Simulation summary

## V_W in the near-interface region of amorphous HfO2 on a WS2 monolayer, 3.1 Å into the monolayer WS2 from interface 2, at a site bonded to 6 S
HSE06+D3(BJ) results
remark: one site in one model; a metastable level; not converged with the cell's size; this method missed its lab check
(+2/0) charge transition level above the VBM of monolayer WS2: 0.67 eV